Simulation summary

the Σ5 (210)[001] symmetric tilt grain boundary in fcc Au
functional: DFT (r2SCAN)
radius of the largest sphere that contains no nucleus: 2.23 angstrom

wurtzite-type Ga0.75Sc0.25N with indium substituted on 2.08% of the cation sites, stress-free, one quasi-random Ga35Sc12InN48 cell
functional: r²SCAN+rVV10
volume/cation: 24.15 Å^3
c/a lattice parameter ratio: 1.591
internal parameter u averaged over the cell: 0.3833

gaseous Ir(guan)3, guan: N,N'-diisopropyl-2-dimethylamidoguanidinato
functional: PBE0-D3(BJ)
electric dipole moment: 0.16 D
energy of the highest-lying occupied molecular orbital: -4.46 eV
computed HOMO/LUMO gap, ΔEH-L: 4.23 eV
ZPVE: 2294.1 kJ/mol
S° at T = 298 K: 1065 J/(mol K)
harmonic wavenumber of the most intense infrared absorption: 1576 cm-1

zincblende SiGe (F-43m), Ir incorporated on the Si sublattice (IrSi), an ordered alloy, in its lowest form at each charge
functional: DFT (r2SCAN)
remark: not checked against measurements
lowest principal elastic dipole moment at charge 0 (positive sign: defect expands the lattice): -2.8 eV
second-largest principal component of the elastic dipole tensor for charge state 0 (positive if the defect expands the lattice): -2.2 eV
largest principal value of the elastic dipole tensor in charge state 0 (positive for lattice expansion): 5.0 eV